Calculated properties

| crystal | symmetry | case | theory | substitution energy E_sub [eV] |
|---|---|---|---|---|
| ordered AlAs0.5Sb0.5 | Pm | substitutional indium impurity at the aluminum site (In_{Al}) (site 1 of 6), 1 in 12 | PET-OMAD-S (machine-learned potential) | 0.40 |